First-principles data

Task: estimate the DFT-HSE06 result for the Hf_Si-Cu_i complex in alpha-quartz silicon dioxide (charge +2, spin 1/2, about C1 symmetry, nucleus: Cu with 4 O at 1.89 to 2.24 Å, part of the defect and with the most spin) (remark: transition-metal guests' couplings missed their lab check; much of the isotropic part may be the PAW potential's error; the orbital term is left out, and may be large).
Answer: principal ⁶³Cu hyperfine value (smallest in size) -57.2 MHz, principal ⁶³Cu hyperfine value (middle in size) -493 MHz, principal ⁶³Cu hyperfine value (largest in size) 545 MHz and core-polarization part of the isotropic ⁶³Cu hyperfine coupling -234 MHz

Task: estimate the DFT-HSE06 result for the Si_Hf-Cu_i complex in baddeleyite-type hafnium dioxide (charge +2, spin 1/2, about C1 symmetry, nucleus: Cu with 5 O at 1.91 to 2.24 Å, 1 Si at 2.52 Å and 1 Hf at 2.74 Å, part of the defect and with the most spin) (remark: transition-metal guests' couplings missed their lab check; much of the isotropic part may be the PAW potential's error; the orbital term is left out, and may be large).
Answer: principal ⁶³Cu hyperfine value (smallest in size) -7.08 MHz, principal ⁶³Cu hyperfine value (middle in size) -92.8 MHz, principal ⁶³Cu hyperfine value (largest in size) -852 MHz and core-polarization part of the isotropic ⁶³Cu hyperfine coupling -207 MHz